compound & case & functional & remark & relative energy with respect to the ferroelectric Pca2_1 phase [meV per formula unit] \\
\hline
6.25 cat.% Sc-doped tetragonal ZrO2 (P42/nmc) with 1.56% compensating plus 3.12% uncompensated vacancies on the O sites & fully relaxed, single Zr30Sc2O61 SQS & DFT (PBEsol) & the same calculation in r2SCAN+rVV10 missed its lab check & 1.4 \\
Ca,W co-doped antipolar orthorhombic Pbca ZrO2 with 3.12% Ca and 3.12% W on the cation sites & fully relaxed, single Zr30CaWO64 SQS & DFT (r2SCAN) & not checked against measurements & -10.2 \\
ZrO2 in the tetragonal P42/nmc phase with 3.12% silicon and 3.12% titanium substitution on the cation sublattice & fully relaxed, single Zr30SiTiO64 SQS & HSE06 on r²SCAN+rVV10 geometries & the same calculation in r2SCAN+rVV10 missed its lab check; the polar phase is strongly distorted & -8.9 \\
vacancy-compensated Tb-doped ZrO2 (monoclinic, P21/c) with 6.25% Tb on cation sites and 1.56% vacancies on O sites & fully relaxed, single Zr30Tb2O63 SQS & DFT (r2SCAN) & not checked against measurements & -40.2 \\
tetragonal (P42/nmc) HfO2 with Se on 1.56% of the anion sites & stress-free, Hf32O63Se cell & DFT (PBEsol) & the same calculation in r2SCAN+rVV10 missed its lab check; the tetragonal cell is distorted, and is tetragonal only on average & 62.3 \\
Si-Ce co-doped m-ZrO2 (P21/c), 3.12 cat% Si and 3.12 cat% Ce & fully relaxed, single Zr30SiCeO64 SQS & DFT (PBEsol) & not checked against measurements & -43.0 \\
t-phase Hf0.25Zr0.75O2 (space group P42/nmc) with 6.25 cation% Ti & fully relaxed, single Zr23Hf7Ti2O64 SQS & r²SCAN+rVV10 & this method missed its lab check & 29.4 \\
antipolar orthorhombic (Pbca) Hf0.5Zr0.5O2 with La on 6.25% of the cation sites and Cl on 3.12% of the anion sites & stress-free, one quasi-random Hf15Zr15La2O62Cl2 cell & DFT (PBEsol) & not checked against measurements & -15.7 \\